{"formula": "GaCuIrV", "sg": "F4̄3m", "case": "Ir-193 Moessbauer spectrometry", "xc": "DFT-r2SCAN", "chemical isomer shift of Ir relative to iridium metal [mm/s]": 0.93, "nuclear quadrupole splitting of Ir [mm/s]": 0.00}